r2SCAN+rVV10 run on TiCl4 adsorbed on fluorinated rutile SnO2(110), with 4.7 terminal F and 4.7 bridging F per nm², coverage 0.78 per nm², intact (remark: the gap nearly closes, so it's sensitive to the cell and method) finished: shortest Ti_ads–F_surf bond distance = 2.29 Å, largest change in Ti–Cl bond distance upon adsorption = 0.109 Å